Simulation summary

* Be4ZnSe5 (I-4m2, tetragonal): DFT-PBEsol bulk modulus B_0 76 GPa
* Mo2SiGe3 (Cm, monoclinic): DFT-PBEsol bulk modulus B_0 189 GPa
* Y2RhAgAl4 (Amm2, orthorhombic): PET-OMAD-S (machine-learned potential) bulk modulus B_0 88 GPa
* Ta5Cu (Cmmm): MACE-MPA-0 (machine-learned potential) bulk modulus B_0 190 GPa
* NbRh2Pd (P4/mmm, tetragonal): PET-OMAD-S (machine-learned potential) bulk modulus B_0 243 GPa
* Sr2ZrPdO6 (Fm-3m): DFT-PBEsol bulk modulus B_0 173 GPa
* SiSe2 (I-42d, tetragonal): DFT-PBEsol bulk modulus B_0 23 GPa
* Nb2TiMo (Fm-3m): SevenNet-0 (machine-learned potential) bulk modulus B_0 178 GPa
* Ni2Cu2Ge (P-3m1): SevenNet-0 (machine-learned potential) bulk modulus B_0 136 GPa
* PtAl4 (R-3m, rhombohedral): DFT-PBEsol bulk modulus B_0 108 GPa
* CaPd7 (Fm-3m, cubic): SG4 bulk modulus B_0 159 GPa
* La2Ag3AuSi4 (C222): DFT-PBEsol bulk modulus B_0 111 GPa
* La2Pd4Pt3AuAg2 (Pm, monoclinic): DFT-PBEsol bulk modulus B_0 152 GPa
* InAl3P2Bi2 (Amm2, orthorhombic): DFT-HSE06 bulk modulus B_0 60 GPa
* Zr4CoPd (P4/mmm, tetragonal): MACE-MPA-0 (machine-learned potential) bulk modulus B_0 131 GPa
* ScPt2Ga (P4/mmm): DFT-HSE06 bulk modulus B_0 167 GPa
* Mg3CdGe8 (R-3m, rhombohedral): MACE-MPA-0 (machine-learned potential) bulk modulus B_0 50 GPa
* A15 Nb3Ir: DFT-PBEsol bulk modulus B_0 241 GPa
* Al2BNP2 (Cm): PET-MAD-S 1.6 (machine-learned potential) bulk modulus B_0 127 GPa
* LaMgAg2In2 (P-3m1, trigonal): DFT-PBEsol bulk modulus B_0 65 GPa
* Ag10SiGe (Imm2, orthorhombic): PET-OMat-S (machine-learned potential) bulk modulus B_0 89 GPa
* BaSr4N2Se2 (C2/m): DFT-HSE06 bulk modulus B_0 45 GPa
* YTaAl4 (F-43m, cubic): DFT-PBEsol bulk modulus B_0 116 GPa
* Mg3CdO2S2 (C2, monoclinic): DFT-PBEsol bulk modulus B_0 81 GPa